DFT results

Calculations on rhombohedral ordered AlP₀.₅As₀.₅ in R3m (biaxial ε∥ = +0.5%, (0001) plane) with r2SCAN yield an elastic strain energy of 0.612 meV/atom and a ⟨σ∥⟩ (tension positive) of 0.932 GPa.